{"formula": "Sc₃As₂Se", "sg": "No. 71", "xc": "PET-OMat-S (machine-learned potential)", "remark": "without LO-TO splitting", "highest optical phonon frequency at Γ [cm⁻¹]": 247}
{"formula": "V2GeO6", "sg": "C2/m", "xc": "MACE-MPA-0 (machine-learned potential)", "remark": "without LO-TO splitting", "highest optical phonon frequency at Γ [cm⁻¹]": 695}
{"formula": "Cs₂Pt₂NiSe₄ (cesium platinum nickel selenide)", "sg": "No. 69", "xc": "DFT (PBEsol)", "remark": "without LO-TO splitting", "highest optical phonon frequency at Γ [cm⁻¹]": 298}
{"formula": "La-Ir-Pd-Al compound LaIr₂PdAl₄", "sg": "No. 166", "xc": "DFT (PBEsol)", "remark": "without LO-TO splitting", "highest optical phonon frequency at Γ [cm⁻¹]": 342}